First-principles data

## Ga3P2As (I-4m2), neutral Ga vacancy (next to 4 P), 30-atom cell
PBEsol results
total magnetization of the cell: 0.925 Bohr magnetons
highest spin magnetic moment among all atomic sites: 0.124 Bohr magnetons

## LiOH (P4/nmm, No. 129), Mn on the Li site (Mn_Li), doped at 1 in 8, biaxially strained by -1% in the (001) plane
PBE results
total magnetization of the cell: 4.031 Bohr magnetons
highest spin magnetic moment among all atomic sites: 4.150 Bohr magnetons

## ordered Si2.5Ge0.5N4 (Pm, No. 6), C on the N site (C_N) (site 5 of 8), 1 out of 16
PBE+D3 results
total magnetization of the cell: 1 Bohr magnetons
highest spin magnetic moment among all atomic sites: 0.801 Bohr magnetons

## In3GaSe3S (P3m1), Cd substituting for In (next to 1 In and 3 S), 8.33% Cd
PBE+D3(BJ) results
remark: doubtful
total magnetization of the cell: 0.214 Bohr magnetons
highest spin magnetic moment among all atomic sites: 0.011 Bohr magnetons

## lanthanum scandium bismuth oxide LaSc2BiO6 (R3, No. 146), neutral native Bi interstitial (Bi_i), calculated in a cell of 30 atoms
PBEsol results
total magnetization of the cell: 0.998 Bohr magnetons
highest spin magnetic moment among all atomic sites: 0.306 Bohr magnetons

## Ruddlesden-Popper PbBa2O4, F on the O site (F_O) (2-fold site), doped with 25% fluorine
r2SCAN results
remark: doubtful
total magnetization of the cell: 0.167 Bohr magnetons
highest spin magnetic moment among all atomic sites: 0.044 Bohr magnetons

## scandium zinc indium oxide ScZnInO4 (R3m, No. 160), neutral In vacancy (V_In), calculated in a cell of 28 atoms
vdW-DF-C09 results
total magnetization of the cell: 2.999 Bohr magnetons
highest spin magnetic moment among all atomic sites: 0.570 Bohr magnetons

## potassium niobium oxide K3NbO8 (I-42m, No. 121), neutral K vacancy (V_K) (12-fold site), calculated in a cell of 24 atoms
LDA results
total magnetization of the cell: 0.999 Bohr magnetons
highest spin magnetic moment among all atomic sites: 0.099 Bohr magnetons

## scandium aluminum nitride ScAl5N6 (C2/m, No. 12), S on the N site (S_N) (site 2 of 2), 1 out of 18
rSCAN results
remark: doubtful
total magnetization of the cell: 0.187 Bohr magnetons
highest spin magnetic moment among all atomic sites: 0.053 Bohr magnetons

## rutile-type SiO2, N on the O site (N_O), 1 out of 16
PBE+D3 results
total magnetization of the cell: 1 Bohr magnetons
highest spin magnetic moment among all atomic sites: 0.683 Bohr magnetons

## corundum-type In2O3, Ce on the In site (Ce_In), 1 out of 12
PBEsol results
remark: doubtful
total magnetization of the cell: 0.408 Bohr magnetons
highest spin magnetic moment among all atomic sites: 0.449 Bohr magnetons

## AlSb (I-4m2), neutral Sb vacancy, under +1.6% of biaxial strain in the (001) plane, 54-atom cell
PBEsol results
remark: doubtful
total magnetization of the cell: 0.499 Bohr magnetons
highest spin magnetic moment among all atomic sites: 0.030 Bohr magnetons

## skutterudite Os4EuSb12, neutral Os antisite on the Sb site (Os_Sb), calculated in a cell of 34 atoms
PBE results
total magnetization of the cell: 13.28 Bohr magnetons
highest spin magnetic moment among all atomic sites: 6.818 Bohr magnetons

## 3C-SiC (F-43m, No. 216), N on the C site (N_C), 1 out of 27
r2SCAN results
remark: doubtful
total magnetization of the cell: 0.297 Bohr magnetons
highest spin magnetic moment among all atomic sites: 0.003 Bohr magnetons

## MgZnO2 (R3m), Fe substituting for Zn, under +3% of biaxial strain in the (0001) plane ({111} on the underlying cubic axes), 1 in 7
revPBE results
remark: doubtful: the moment doesn't fit the electron count, so bands are partly filled on this k-mesh
total magnetization of the cell: 4.116 Bohr magnetons
highest spin magnetic moment among all atomic sites: 3.680 Bohr magnetons

## matlockite-type CaFBr, neutral Br vacancy (V_Br), calculated in a cell of 24 atoms
PBEsol+D3 results
remark: doubtful
total magnetization of the cell: 0.002 Bohr magnetons
highest spin magnetic moment among all atomic sites: 0.000 Bohr magnetons

## cubic ZrCoF6 (Fm-3m, No. 225), Ta on the Zr site (Ta_Zr), 1 out of 4
HSE06 results
total magnetization of the cell: 11 Bohr magnetons
highest spin magnetic moment among all atomic sites: 2.628 Bohr magnetons

## intermetallic Ti6AgAu (Fm-3m, No. 225), neutral Ti vacancy (V_Ti), calculated in a cell of 32 atoms
PBE results
remark: doubtful
total magnetization of the cell: 7.628 Bohr magnetons

## ordered Hf0.5Zr0.5O2 (I4_1/a, No. 88), N on the O site (N_O), doped with 6.25% nitrogen
r2SCAN results
total magnetization of the cell: 0.999 Bohr magnetons
highest spin magnetic moment among all atomic sites: 0.558 Bohr magnetons

## cubic CaTiO3 (Pm-3m), neutral Ti-on-Ca antisite, 40-atom cell
PBE results
remark: doubtful
total magnetization of the cell: 1.996 Bohr magnetons

## HfSiC2 (R3m, No. 160), In on the Si site (In_Si), 1 out of 7
optB88-vdW results
remark: doubtful
total magnetization of the cell: 0.001 Bohr magnetons
highest spin magnetic moment among all atomic sites: 0.000 Bohr magnetons

## strontium titanium oxide SrTiO3 (P4/mmm, No. 123), N on the O site (N_O) (site 2 of 2), +1% equibiaxial strain parallel to (001), N doping level 5.56%
PBE results
total magnetization of the cell: 1 Bohr magnetons
highest spin magnetic moment among all atomic sites: 0.433 Bohr magnetons

## ordered Y2Mg0.5Zn0.5S4 (F-43m, No. 216), P on the S site (P_S) (next to 1 Zn), doped with 12.5% phosphorus
LDA results
remark: doubtful
total magnetization of the cell: 0.045 Bohr magnetons
highest spin magnetic moment among all atomic sites: 0.011 Bohr magnetons

## calcite-type CdCO3, B on the C site (B_C), doped with 25% boron
HSE06 results
remark: doubtful
total magnetization of the cell: 1 Bohr magnetons